Task: estimate the r2SCAN meta-GGA result for Fe0.37B0.32Co0.31 metallic glass (remark: a learned potential made the glass).
Answer: volumetric mass density 7.496 g/cm3, mean coordination number ⟨r⟩ 11.9, average bond length d_avg 2.372 angstrom and formation energy per atom -0.0377 eV/atom

Q: What does r2SCAN meta-GGA give for a-Ti0.71Pb0.2Nb0.09O1.85 (remark: a learned potential made the glass)?
A: The ε_s is 31.7.

Task: estimate the r2SCAN meta-GGA result for a-Zn0.51Ge0.29W0.2O1.69 (remark: a learned potential made the glass).
Answer: ε_s 10.8

Q: What does r2SCAN+rVV10 give for a-H0.5C0.38O0.06Si0.06 (density 1.908 g/cm³) (remark: a learned potential made the glass)?
A: The Young's modulus of elasticity is 85.1 GPa, the average bond length d_avg is 1.606 angstrom, the formation energy per atom is -0.247 eV/atom and the pressure is 7.5 GPa.

Q: What does r2SCAN meta-GGA give for amorphous Co37Fe29B24Al10 (remark: a learned potential made the glass)?
A: The volumetric mass density is 7.134 g/cm3, the mean coordination number ⟨r⟩ is 12.1, the average bond length d_avg is 2.426 angstrom and the formation energy per atom is -0.0652 eV/atom.

Task: estimate the r2SCAN+rVV10 result for amorphous Si80B20 oxynitride with 11% N (remark: a learned potential made the glass).
Answer: volumetric mass density 2.199 g/cm3, Young's modulus of elasticity 68.9 GPa, mean number of nearest neighbours around a cation 3.79, average bond length d_avg 1.598 angstrom and formation energy per atom -2.64 eV/atom

Task: estimate the r2SCAN+rVV10 result for a-Zn0.56Ge0.28Sn0.11Al0.05O1.42 (remark: a learned potential made the glass).
Answer: volumetric mass density 5.237 g/cm3, Young's modulus of elasticity 89.0 GPa, mean number of nearest neighbours around a cation 4.47, average bond length d_avg 1.931 angstrom and formation energy per atom -1.75 eV/atom

Q: What does r2SCAN meta-GGA give for amorphous boron silicon aluminum oxynitride (Si/(B+Si+Al) = 0.32, Al/(B+Si+Al) = 0.3, N/(N+O) = 0.5) (remark: a learned potential made the glass)?
A: The ε_s is 6.97.

Q: What does r2SCAN with HSE06's shift give for a-Te0.88As0.12 (remark: a learned potential made the glass)?
A: The refractive index at 1550 nm is 4.944.

Q: What does r2SCAN with HSE06's shift give for a-Te0.5Se0.39Ge0.11 (remark: a learned potential made the glass; this method failed a lab check: Tauc gap, between like materials)?
A: The computed Tauc gap energy E_T is 0.891 eV.

Q: What does r2SCAN+rVV10 give for a-GaZnInOx (Ga:Zn:In = 57:34:9) (remark: a learned potential made the glass)?
A: The volumetric mass density is 5.524 g/cm3, the Young's modulus of elasticity is 107 GPa, the mean number of nearest neighbours around a cation is 4.51, the average bond length d_avg is 1.945 angstrom and the formation energy per atom is -1.86 eV/atom.

Task: estimate the r2SCAN with HSE06's shift result for amorphous Zn70In30 oxide (remark: a learned potential made the glass).
Answer: refractive index at 633 nm 2.150

Q: What does r2SCAN meta-GGA give for a-Hf0.59Si0.29Y0.12O1.94 (remark: a learned potential made the glass)?
A: The ε_s is 13.3.

Task: estimate the r2SCAN+rVV10 result for a-Si0.61K0.3Mg0.09O1.46 (remark: a learned potential made the glass).
Answer: volumetric mass density 2.303 g/cm3, Young's modulus of elasticity 44.6 GPa, mean number of nearest neighbours around a cation 4.87, average bond length d_avg 2.188 angstrom and formation energy per atom -2.85 eV/atom

Task: estimate the r2SCAN with HSE06's shift result for a-Hf0.94Ti0.06Ox (remark: a learned potential made the glass).
Answer: computed Tauc gap energy E_T 4.64 eV and refractive index at 633 nm 2.104

Task: estimate the r2SCAN with HSE06's shift result for a-Hf0.5Ti0.38Zr0.12Ox (remark: a learned potential made the glass).
Answer: computed Tauc gap energy E_T 4.19 eV and refractive index at 633 nm 2.245

Task: estimate the r2SCAN with HSE06's shift result for a-B0.62Si0.22Ge0.16O1.69 (remark: a learned potential made the glass).
Answer: computed Tauc gap energy E_T 6.50 eV and refractive index at 633 nm 1.489

Q: What does r2SCAN+rVV10 give for a-Ta0.69Hf0.15La0.05Te0.11O2.32 (remark: a learned potential made the glass)?
A: The volumetric mass density is 7.488 g/cm3, the Young's modulus of elasticity is 90.2 GPa, the mean number of nearest neighbours around a cation is 5.72, the average bond length d_avg is 2.021 angstrom and the formation energy per atom is -2.96 eV/atom.

Q: What does r2SCAN+rVV10 give for amorphous C95B5 at 3.262 g/cm³ (remark: a learned potential made the glass)?
A: The Young's modulus of elasticity is 852 GPa, the mean coordination number ⟨r⟩ is 3.92, the average bond length d_avg is 1.550 angstrom, the formation energy per atom is 0.541 eV/atom and the pressure is 5.9 GPa.

Task: estimate the r2SCAN meta-GGA result for a-Si0.84P0.16O2.08 (remark: a learned potential made the glass).
Answer: ε_s 3.94

Q: What does r2SCAN meta-GGA give for Fe0.7B0.16Nb0.08Cr0.06 metallic glass (remark: a learned potential made the glass)?
A: The volumetric mass density is 7.486 g/cm3, the mean coordination number ⟨r⟩ is 12.3, the average bond length d_avg is 2.538 angstrom and the formation energy per atom is 0.0828 eV/atom.

Task: estimate the r2SCAN with HSE06's shift result for amorphous Ge37As22Se30S11 (remark: a learned potential made the glass; this method failed a lab check: Tauc gap, between like materials).
Answer: computed Tauc gap energy E_T 1.09 eV

Task: estimate the r2SCAN meta-GGA result for Fe0.88B0.07P0.05 metallic glass (remark: a learned potential made the glass).
Answer: volumetric mass density 7.390 g/cm3, mean coordination number ⟨r⟩ 12.4, average bond length d_avg 2.545 angstrom and formation energy per atom 0.0525 eV/atom

Task: estimate the r2SCAN with HSE06's shift result for amorphous Pb50Bi15Ba10Te25 oxide (remark: a learned potential made the glass).
Answer: computed Tauc gap energy E_T 2.98 eV and refractive index at 633 nm 2.263

Q: What does HSE06 hybrid DFT give for a-Si0.42Y0.36Al0.22O1.71 (remark: a learned potential made the glass)?
A: The computed bandgap energy with band tails included is 5.65 eV.

Q: What does r2SCAN with HSE06's shift give for a-Zn0.54In0.26Ge0.2O1.33 (remark: a learned potential made the glass)?
A: The refractive index at 633 nm is 1.997.

Task: estimate the r2SCAN+D3 result for a-Te-Ge (25 at.% Ge, balance Te) (remark: a learned potential made the glass).
Answer: formation energy per atom 0.0586 eV/atom

Q: What does r2SCAN+rVV10 give for amorphous N38H30B17Si15 at 2.367 g/cm³ (remark: a learned potential made the glass)?
A: The Young's modulus of elasticity is 151 GPa, the average bond length d_avg is 1.613 angstrom, the formation energy per atom is -0.716 eV/atom and the pressure is 4.7 GPa.

Q: What does r2SCAN with HSE06's shift give for a-Te0.4Ge0.32As0.16Se0.12 (remark: a learned potential made the glass)?
A: The refractive index at 1550 nm is 3.966.

Task: estimate the r2SCAN+rVV10 result for amorphous hafnium lutetium oxynitride (Lu/(Hf+Lu) = 0.21, N/(N+O) = 0.5) (remark: a learned potential made the glass).
Answer: volumetric mass density 9.933 g/cm3, Young's modulus of elasticity 147 GPa, mean number of nearest neighbours around a cation 5.75, average bond length d_avg 2.162 angstrom and formation energy per atom -2.69 eV/atom

Q: What does r2SCAN meta-GGA give for amorphous B60H40 at 1.435 g/cm³ (remark: a learned potential made the glass)?
A: The ε_s is 5.61.

Q: What does r2SCAN meta-GGA give for Co0.77Y0.13Fe0.1 metallic glass (remark: a learned potential made the glass)?
A: The volumetric mass density is 7.769 g/cm3, the mean coordination number ⟨r⟩ is 12.4, the average bond length d_avg is 2.649 angstrom and the formation energy per atom is 0.0309 eV/atom.